Task: estimate the r2SCAN result for Sc2LiO3 in Cmmm.
Answer: incompressibility 175 GPa